DFT results

* gas-phase reaction HMe-amd → CH3NHC(CH3)N + CH3, HMe-amd: N,N'-dimethylacetamidine: rev-vdW-DF2//PBE0-D3(BJ) reaction enthalpy at 298 K 325.2 kJ/mol
* gas-phase reaction CHCCHCCHCHO → CHCCHCCH + HCO: r²SCAN+rVV10//PBE0-D3(BJ) (remark: not checked against measurements) reaction enthalpy at 298 K 279.5 kJ/mol